an O vacancy with added H near the interface of amorphous SiO2 on amorphous InGaZnO4 (model 2), 2.1 Å into the amorphous InGaZnO4 from interface 2
functional: HISS
remark: one site in one model; shallow levels aren't counted; the passivant doesn't stay bonded at the defect; its depth differs with its charge
Fermi-level-independent charge state in the band gap of amorphous InGaZnO₄: 3 e

near-interfacial V_O in an amorphous HfO₂/InGaZnO₄ bilayer, both layers amorphous, 0.0 Å into the amorphous HfO2 from interface 1
functional: DFT-r2SCAN
remark: one site in one model; shallow levels aren't counted; includes a wider rearrangement of the stack; a lower structure may be missing
Fermi-level-independent charge state in the band gap of amorphous InGaZnO₄: 2 e

V_O with 2 added F near the a-Al₂O₃/a-InGaZnO₄ interface, 5.1 Å into the amorphous Al2O3 from interface 1
functional: DFT-r2SCAN
remark: one site in one model; shallow levels aren't counted
Fermi-level-independent charge state in the band gap of amorphous InGaZnO₄: 0.00 e